DFT results

[HSE06 on r2SCAN geometries] amorphous InGaZnO4 (a-InGaZnO4), In atom (bonded to 5 O; 3.80 Å from the defect) at interstitial H (charge -1; as H on metal; nearest metals Zn at 1.7 Å, Ga at 1.7 Å, Ga at 3.1 Å, In at 3.4 Å and In at 3.4 Å) (remark: such values missed their lab check, which had only other elements; a learned potential made the glass; usually not the lowest form at this charge; includes a lasting rearrangement of the glass): quadrupole coupling C_Q of ¹¹⁵In = -164 MHz